DFT results

## ordered Zr0.5Ti0.5Si2 (0 1 0) [Amm2], 5.4 Å thick
LDA results
remark: doubtful: it includes the strain energy of another functional's geometry
surface energy per unit area: 2.42 J/m²

## 1H-AlCaSi (11-20), 4.2 Å thick
PBEsol results
surface energy per unit area: 1.14 J/m²

## rutile CrO2 [P42/mnm], (100) surface, 4.4 Å film
MACE-MPA-0 (machine-learned potential) results
surface energy per unit area: 0.96 J/m²

## ordered Zr0.5Ti0.5N (11-20) [R-3m], 6.2 Å thick
PET-OMAD-S (machine-learned potential) results
surface energy per unit area: 2.87 J/m²

## zinc-blende BP [F-43m], (110) surface, 9.5 Å film
SCAN results
remark: doubtful: it includes the strain energy of another functional's geometry
surface energy per unit area: 2.20 J/m²

## Ca4P2O (1 0 0) [I4/mmm], 11.1 Å thick
MACE-MPA-0 (machine-learned potential) results
surface energy per unit area: 0.79 J/m²

## ZnScInO4 (11-20) [R3m], 6.8 Å thick
PW91 results
remark: doubtful: it includes the strain energy of another functional's geometry
surface energy per unit area: 1.12 J/m²

## ordered CuGa0.5In0.5O2 (11-20) [P-3m1], 7.8 Å thick
PBEsol results
surface energy per unit area: 0.85 J/m²

## ordered ScIn0.5Ga0.5O3 (10-10) [P-3m1], 5.8 Å thick
PBEsol results
surface energy per unit area: 0.97 J/m²

## CoMnS2 (11-20) [R-3m], 5.3 Å thick
PBE results
surface energy per unit area: 0.57 J/m²

## LaMn2Ge2 [I4/mmm], (101) surface, 7.6 Å film
PBE results
surface energy per unit area: 1.30 J/m²

## Ta [Im-3m], (111) surface, 6.6 Å film
PET-OMAD-S (machine-learned potential) results
surface energy per unit area: 2.93 J/m²
measured: Ta (Im-3m): mean surface energy 2.5 J/m² (solid-vapor, at the melting point)

## ordered RuP0.5As0.5 (0 1 0) [Pmn21], 5.6 Å thick
PBEsol results
surface energy per unit area: 2.14 J/m²

## Ca2NCl (11-20) [R-3m], 10.9 Å thick
PBEsol results
surface energy per unit area: 1.02 J/m²

## NbLiS3 (11-20) [R3c], 12.6 Å thick
PBE results
surface energy per unit area: 0.26 J/m²

## zinc-blende FeN (1 1 0), 9.0 Å thick
revPBE results
remark: doubtful
surface energy per unit area: 1.33 J/m²

## L10 ZnPt (1 1 0), 10.2 Å thick
PBE results
surface energy per unit area: 1.53 J/m²

## purple gold (AuAl2), (1 1 1) slab, 17.3 Å thick
PBEsol results
surface energy per unit area: 1.21 J/m²

## TiCu2Al [P4mm], (110) surface, 4.1 Å film
EAM (force field) results
surface energy per unit area: 1.34 J/m²

## Au (1 1 1), 11.8 Å thick
PW91 results
remark: doubtful: it includes the strain energy of another functional's geometry
surface energy per unit area: 0.61 J/m²
measured: Au (Fm-3m): mean surface energy 1.35 J/m² (solid-vapor)

## LaH3 (1 1 0) [Fm-3m], 11.8 Å thick
PET-OMAD-S (machine-learned potential) results
surface energy per unit area: -0.45 J/m²

## anti-CdI2-type CTa2 (11-20), 6.2 Å thick
r2SCAN results
remark: doubtful: it includes the strain energy of another functional's geometry
surface energy per unit area: 3.79 J/m²

## Zn2CdSeTe2 (11-20) [P3m1], 4.3 Å thick
PBEsol results
surface energy per unit area: 0.22 J/m²

## PtNiGeSi [P21/m], (010) surface, 3.6 Å film
MACE-MPA-0 (machine-learned potential) results
surface energy per unit area: 1.01 J/m²

## SnHgTi2 (1 1 0) [Pmmm], 7.3 Å thick
PBEsol results
surface energy per unit area: 1.25 J/m²

## KCl (0 0 1), 9.4 Å thick
PET-OMat-S (machine-learned potential) results
surface energy per unit area: 0.12 J/m²
measured: surface energy 0.11 J/m² ((001) face, extrapolated to 0 K, cleavage or contact angle)

## NiPdCo (11-20) [P3m1], 5.2 Å thick
EAM (force field) results
surface energy per unit area: 1.88 J/m²

## wurtzite CdS (10-10) [P63mc], 3.6 Å thick
PBEsol results
surface energy per unit area: 0.32 J/m²

## ordered CrP0.5As0.5 (1 0 0) [Pmn21], 6.2 Å thick
PBEsol results
remark: doubtful
surface energy per unit area: 2.15 J/m²

## MnP (1 0 0) [Pnma], 7.7 Å thick
CHGNet 0.3.0 (machine-learned potential) results
surface energy per unit area: 1.26 J/m²

## β-GaN (1 1 0), 7.9 Å thick
SevenNet-0 (machine-learned potential) results
surface energy per unit area: 1.58 J/m²

## NbTiO4 (0 1 0) [Cmmm], 13.6 Å thick
PBE results
surface energy per unit area: 0.41 J/m²